Formula & Symmetry & Theory & Result & experimental value \\
\hline
LiCrO2 & Cmc21 & r²SCAN+U & calculated energy gap 3.46 eV & - \\
vanadium oxide VO2 & P4_2nm & r2SCAN & heat of formation -2.63 eV atom⁻¹ & VO2 (monoclinic, P21/c): formation enthalpy -713.8 kJ/mol (298 K) \\